Simulation summary

dielectric-dependent range-separated hybrid r²SCAN predicts that Nb on Mo's site beside an adatom of H in free-standing monolayer 2H-MoS2 has a stable charge state at midgap Fermi level of 0.00 e, a largest stable q (signed) of 1 e and a q_min (stable charge states) of -1 e.
r²SCAN+rVV10 predicts that Re on Mo's site beside a vacancy of Te in free-standing monolayer 2H-MoTe2 has a stable charge state at midgap Fermi level of 0.00 e.
dielectric-dependent range-separated hybrid r²SCAN gives the Br adatom defect in free-standing monolayer WSe2 (2H phase) (remark: a charge is only barely stable) a stable charge state at midgap Fermi level of -1 e, a largest stable q (signed) of 1 e and a q_min (stable charge states) of -1 e.
r²SCAN+rVV10 predicts that Cr_Pt defect in a free-standing 1T-PtSe2 monolayer has a stable charge state at midgap Fermi level of -1 e.
rev-vdW-DF2 gives 1T-SnS2 (monolayer, free-standing), defect: N adatom (remark: a further charge may be stable) a stable charge state at midgap Fermi level of 0.00 e.
dielectric-dependent range-separated hybrid r²SCAN gives a freestanding 2H-phase WS2 monolayer with one W atom replaced by S under 2% in-plane biaxial tension a stable charge state at midgap Fermi level of 0.00 e, a largest stable q (signed) of 1 e and a q_min (stable charge states) of -1 e.
dielectric-dependent range-separated hybrid r²SCAN gives 1T-HfS2 (monolayer, free-standing), defect: Cu adatom a stable charge state at midgap Fermi level of 1 e, a largest stable q (signed) of 1 e and a q_min (stable charge states) of 0.00 e.
r²SCAN+rVV10 predicts that sulfur atom replacing selenium in a free-standing 2H-MoSe2 monolayer has a stable charge state at midgap Fermi level of 0.00 e.
HSE gives Cu_N defect in a freestanding h-BN monolayer a stable charge state at midgap Fermi level of 0.00 e, a largest stable q (signed) of 1 e and a q_min (stable charge states) of -1 e.
HSE gives P_S substitutional impurity in free-standing monolayer SnS with a puckered honeycomb lattice a stable charge state at midgap Fermi level of -1 e, a largest stable q (signed) of 1 e and a q_min (stable charge states) of -1 e.
dielectric-dependent range-separated hybrid r²SCAN gives Pt monovacancy in a freestanding 1T-phase PtS2 monolayer a stable charge state at midgap Fermi level of 0.00 e, a largest stable q (signed) of 1 e and a q_min (stable charge states) of -1 e.
rev-vdW-DF2 gives Cl_ad on free-standing ML InSe a stable charge state at midgap Fermi level of 1 e.
HSE predicts that interstitial Se inside the layer in free-standing monolayer MoSSe (Janus 2H) has a stable charge state at midgap Fermi level of 0.00 e, a largest stable q (signed) of 1 e and a q_min (stable charge states) of -1 e.
r²SCAN+rVV10 gives Nb on Mo's site in free-standing monolayer MoSi2N4 a stable charge state at midgap Fermi level of -1 e.
r²SCAN+rVV10 gives a lone Au adatom on free-standing phosphorene-like (puckered) monolayer GeSe a stable charge state at midgap Fermi level of 0.00 e.
r²SCAN+rVV10 predicts that a vacancy of Se in free-standing monolayer PdSe2 (pentagonal) has a stable charge state at midgap Fermi level of 0.00 e.
rev-vdW-DF2 predicts that an adatom of S on free-standing monolayer PdS2 (pentagonal) has a stable charge state at midgap Fermi level of 0.00 e.
r²SCAN+rVV10 predicts that 1T-ZrS2 (monolayer, free-standing), defect: F adatom has a stable charge state at midgap Fermi level of -1 e.
r²SCAN+rVV10 gives an adatom of F on free-standing monolayer 1T-ZrSe2 a stable charge state at midgap Fermi level of -1 e.